Crystal & Case & Theory & Remark & Excess stress per face along the cell's 5.04 Å edge (positive if tensile) [N/m] & Excess stress per face perpendicular to the cell's 5.04 Å edge (positive if tensile) [N/m] & Magnitude of the shear excess stress per face along the cell's 5.04 Å edge [N/m] \\
\hline
slab model of the orthorhombic Pca21 Hf$_{0.5}$Zr$_{0.5}$O$_2$ (101) surface (free-standing, 8 cation layers) & polarization along c, Hf and Zr on alternating planes, (1×2) surface cell of 74 Å² with 1 extra F⁻ on the positive side and 1 F on O sites on the negative side & r2SCAN+rVV10 & not checked against measurements; includes the effect of the field from its faces' net charge & -2.48 & 2.45 & 0.02 \\